Simulation summary

crystal	space group	system	theory	result
Mg4SSe3	Pm-3m	-0.5% uniaxial strain along [001]	DFT-r2SCAN	volume 19.6 Å3/atom
AuGeTe<sub>4</sub>	C2/m	-	MACE-MPA-0 (machine-learned potential)	formation energy -0.05 eV/atom
BiScO<sub>3</sub>	R-3	-	DFT-r2SCAN	calculated smallest valence-to-conduction band gap at the same k-point 2.779 eV
Zr<sub>2</sub>N<sub>2</sub>O	I4/mmm	+0.8% biaxial strain in the (001) plane	r2SCAN0	calculated smallest valence-to-conduction band gap at the same k-point 4.035 eV